{"compound": "oxygen vacancy after N addition in the near-interface region of Al2O3 (amorphous) on In2O3(001) (bixbyite)", "system": "distance to interface 1: 2.4 Å, bixbyite In2O3 side", "method": "HISS", "remark": "one site in one model; the defect moves or rebonds away from this site; includes a wider rearrangement of the stack; an unsure charge correction; not checked against measurements", "energy gain on capture of a neutral N atom from vacuum (Fermi level at the gap centre of In2O3 in the bixbyite structure, positive if exothermic) [eV]": 3.19}
{"compound": "Si(001)/SiO2/HfO2 stack", "system": "mean line of the regular Hf atoms inside the amorphous HfO2 in a stack", "method": "HSE06 ΔSCF", "remark": "one small model of the interface", "difference of the Hf 4f binding energy from that of gaseous HfF4 (the solid's counted from the valence band maximum of Si, and the gas's from the vacuum level) [eV]": -8.32}
{"compound": "gaseous Sc(CH3CH(CH3)O)Br2", "method": "ωB97X-D3(BJ)", "net dipole moment [D]": 4.01}
{"compound": "NbSi2", "space_group": "P6222, no. 180", "system": "C_i diffusion, direction of maximum diffusivity, lying in (001), in 1 bar CH4 + 1 bar H2, extrapolated from the dilute limit ignoring compound formation", "method": "r²SCAN + harmonic transition-state theory", "remark": "not checked against measurements", "base-10 logarithm of the permeability in atoms per meter per second at 100 °C": -37.5, "base-10 logarithm of the permeability in atoms per meter per second at 400 °C": -8.5, "base-10 logarithm of the permeability in atoms per meter per second at 800 °C": 5.2}
{"compound": "hydroxylated α-Al2O3(0001) slab bearing 15.3 bridging OH per square nanometer of surface", "system": "band of the Al-O stretch of O bonded to two Al and Ru (mixed with the Ru-O stretch of O bonded to two Al and Ru; one mode per cell) at the reacting site after the step O-H* + RuCp2 → O-Ru(C5H5)* + CpH, in-plane cell area of 1.4 nm²", "method": "r²SCAN+rVV10", "remark": "such values missed their lab check in r2SCAN+rVV10; the product may have lower forms", "vibrational frequency in the harmonic approximation [cm^-1]": 774, "harmonic wavenumber with deuterium substituted for hydrogen [cm^-1]": 784}
{"compound": "Si dangling bond (backed by two O and one Si) with added SH near the interface of SiO2 on Si0.75Ge0.25(110) strained to Si", "system": "depth in a-SiO2 = 1.4 Å, relative to interface 1", "method": "HISS", "remark": "one site in one model; shallow levels aren't counted; a lower structure may be missing; its depth differs with its charge", "equilibrium defect charge state across the full band gap of Si0.75Ge0.25 [e]": 0.00}
{"compound": "α-cristobalite SiO2(101) with 4.9 single silanols per nm²", "system": "reaction O-Ga(NMe2)2* + H2O → O-Ga(NMe2)(OH)* + HNMe2 (co-reactant's ligand exchange; following O-H* + Ga(NMe2)3 → O-Ga(NMe2)2* + HNMe2; the grafted Ga is bonded to one O and one OH of the surface), 1.63 nm² cell", "method": "transition-state theory on HSE06-D3(BJ)//r²SCAN+rVV10", "remark": "r2SCAN+rVV10 missed its lab check on barriers; a barrierless path may exist; the products lie above the transition state", "log10(k/s⁻¹) from the adsorbed state at 100 °C": 10.2, "log10(k/s⁻¹) from the adsorbed state at 200 °C": 10.7, "log10(k/s⁻¹) from the adsorbed state at 300 °C": 11.1, "log10(k/s⁻¹) from the adsorbed state at 400 °C": 11.3}
{"compound": "amorphous phase of In-Ga-Zn-O with 2:1:2 cation stoichiometry", "system": "In atom (bonded to 5 O; 3.54 Å from the defect) at an O vacancy holding two H (charge 0; as two H on metals; the missing O was bonded to 1 In, 1 Ga and 1 Zn; nearest metals Ga at 1.7 Å, Zn at 2.1 Å, In at 2.2 Å, Zn at 3.4 Å and Ga at 3.5 Å)", "method": "HSE06 on r²SCAN geometries", "remark": "such values missed their lab check, which had only other elements; a learned potential made the glass", "¹¹⁵In quadrupolar coupling constant C_Q [MHz]": -297}